Calculated properties

compound	space group	case	theory	remark	result	experimental value
trigonal BaSi<sub>2</sub>	-	-0.75% equibiaxial strain in (0001)	HSE06	-	density of states within about 0.2 eV of the Fermi energy 0.200 states/eV per atom; mean Fermi velocity ⟨v<sub>F</sub>⟩ 6.220 10⁵ m/s; energy relative to the unstrained structure 1.318 meV/atom; average in-plane normal stress (+ tensile, − compressive) -1.106 GPa	-
rhombohedral Hf<sub>2</sub>InN	R-3m	-	HSE06	without LO-TO splitting	ω<sub>max</sub>(Γ) 540 1/cm	-
rhombohedral WSiC<sub>2</sub>	R3m	-	r2SCAN	-	formation energy from the elements 0.24 eV/atom	-
tetragonal ordered K<sub>0.5</sub>Rb<sub>0.5</sub>HF<sub>2</sub>	I422	-	LDA	-	volume 13.2 Å^3/atom	-
rhombohedral ordered Ge<sub>0.5</sub>Si<sub>0.5</sub>C	R3m	uniaxial [0001] strain of -0.5%	B3LYP	-	calculated electronic band gap 1.88 eV	-
Sr2GeSe4	P21/m	-	SevenNet-l3i5 (machine-learned potential)	-	formation energy from the elements -1.29 eV/atom	-
hexagonal CuInBi	P6<sub>3</sub>mc	-	r2SCAN	-	calculated electronic band gap 0.00 eV	-
rhombohedral Sc<sub>2</sub>SiTe	R-3m	-	PBEsol	doubtful: it relaxed to a cell whose proportions differ from the given one's by over 8%	density of states within about 0.4 eV of the Fermi energy 0.274 states/eV per atom	-
monoclinic MgCdSnSeS<sub>2</sub>	Cm	-	r2SCAN	-	formation energy from the elements -0.87 eV/atom	-
tetragonal Ca<sub>3</sub>PtO<sub>4</sub>	I4/mmm	-	r2SCAN	-	lowest zone-center optical phonon frequency (negative if imaginary) -170.9 1/cm	-
cubic ordered Sr<sub>0.75</sub>Ca<sub>0.25</sub>F<sub>2</sub>	Pm-3m	-	PBEsol	-	orientation-averaged phonon thermal conductivity at 300 K 4.413 W m-1 K-1; average lattice thermal conductivity of the isotopically pure crystal at 300 K 4.418 W m-1 K-1	-
monoclinic Al<sub>2</sub>TeS<sub>2</sub>	Cc	-	r2SCAN	-	hole conductivity effective mass (directional harmonic mean) 0.918 m0; highest Gamma-point phonon wavenumber of the calculated cell 411.4 1/cm; mixing energy relative to Al<sub>2</sub>Te<sub>3</sub> and Al<sub>2</sub>S<sub>3</sub> in the Cc structure 52.19 meV/atom	-
trigonal Tl<sub>2</sub>AgRhH<sub>6</sub>	P-3m1	-	HSE06	-	calculated electronic band gap 2.33 eV	-
HfZrInGa	P4mm	-	r2SCAN	-	formation energy from the elements -0.44 eV/atom	-
monoclinic HfB	P2<sub>1</sub>/m	-	LDA	-	calculated electronic band gap 0.00 eV	HfB (cubic, Fm-3m): band gap = 0 eV (a metal, no gap)
InAl3Ga3P4Sb3	Cm	-	r2SCAN+rVV10	-	hole conductivity effective mass (directional harmonic mean) 0.309 m0; mixing energy relative to InGa<sub>6</sub>P<sub>4</sub>Sb<sub>3</sub> and InAl<sub>6</sub>P<sub>4</sub>Sb<sub>3</sub> in the Cm structure 2.286 meV/atom	-
orthorhombic MgAuAl	Cmcm	-	HSE06	doubtful: it includes the strain energy of another functional's geometry	formation energy from the elements -0.43 eV/atom	-
ZnSc4C2S	P-6m2	-	r2SCAN	-	calculated electronic band gap 0.00 eV	-
SO2	Aea2	-	PBE0-1/3	-	calculated electronic band gap 6.11 eV	-
SrCa2LaNi	P4/mmm	-	SevenNet-l3i5 (machine-learned potential)	-	Hill-averaged shear modulus G<sub>H</sub> 9.94 GPa; E<sub>Hill</sub> 26.85 GPa; elastic stiffness constant C<sub>11</sub> 40.26 GPa; elastic stiffness constant C<sub>12</sub> 19.24 GPa; elastic stiffness constant C<sub>13</sub> 22.88 GPa; elastic stiffness constant C<sub>33</sub> 68.96 GPa	-
triclinic Sn<sub>2</sub>Ge<sub>7</sub>CSi<sub>2</sub>	P1	-	HSE06	doubtful: it includes the strain energy of another functional's geometry	formation energy from the elements 0.23 eV/atom	-
trigonal Mg<sub>2</sub>LaAs<sub>2</sub>	P-3m1	-	AM05	-	formation energy from the elements -0.91 eV/atom	-
rhombohedral Cs<sub>2</sub>K<sub>2</sub>CdP<sub>2</sub>	R-3m	-	HSE06	-	calculated minimum direct band gap 1.565 eV	-
tetragonal AcCuOTe	P4/nmm	-	r2SCAN+D4	-	mean clamped-ion dielectric constant 7.433; static refractive index n(0) averaged over directions 2.726	-